First-principles data

Within PBEsol, TaHf4C5 (R-3m, #166) is found to have a density of electronic states g(E) within roughly 0.2 eV on either side of the Fermi level of 0.212 states/eV per atom.
Within GFN1-xTB (tight binding), 2H-WSSe (P63mc) is found to have a volume per atom of 17.8 Å3/atom.
NbZrN2 (P4/mmm, #123) (+3.6% (001) biaxial strain) was studied in PBE, where its unit-cell parameter a equals 3.302 Å, its c equals 4.443 Å, its crystal density equals 7.272 g/cm^3, its average nearest-neighbor distance equals 2.222 Å, its smallest first-neighbour distance of nitrogen equals 2.222 Å and its longest N bond length in the first coordination shell equals 2.335 Å.
Within LDA, ordered Sn0.5Ge0.25Si0.25O2 (Pm, #6) (-0.75% (001) biaxial strain) is found to have a direction-averaged hole mass mh (harmonic mean) of 1.621 m_e.
Nb5TaN6 (P3m1, #156) was studied in SCAN, where its density of electronic states g(E) within roughly 0.4 eV on either side of the Fermi level equals 0.286 states/eV per atom.
Ta3As5 (Pmmm, #47) (at 12 GPa) was studied in PBEsol, where its density of electronic states g(E) within roughly 0.2 eV on either side of the Fermi level equals 0.519 states/eV per atom.
Within r²SCAN, Ni2MnP (Fm-3m, #225) is found to have a total magnetic moment per atom of 1.06 μB per atom.
NiCoGeS4 (Cm, #8) was studied in PBE (remark: doubtful: it includes the strain energy of another functional's geometry), where its E_form equals -0.31 eV atom⁻¹.
CuCdF3 (P2/m, #10) was studied in HSE06+D3(BJ), where its computed bandgap energy equals 2.38 eV.
Within PBEsol, Pb2HfSnO6 (Fm-3m) is found to have a crystal density of 9.806 g/cm^3, an average nearest-neighbor distance of 2.213 Å, a unit-cell parameter a of 8.178 Å and an average Sn-site bond length (6 nearest neighbors) of 2.043 Å.
Within HSE06@PBE, zirconium nitride bromide (ZrNBr) (Pmmn, #59) is found to have a computed lowest direct band-gap energy E_dir of 3.117 eV.
A sheet of MnGaAlS4 (on the lattice of MnGaAlSe4) was studied in PBEsol (remark: doubtful), where its E_vac − EF equals 4.07 eV.